Calculated properties

Calculations on a neutral B vacancy in TaRe2B (Cmcm) with r2SCAN with the RPA's correction yield a RPA-corrected vacancy formation energy of the most electronegative element of 2.78 eV.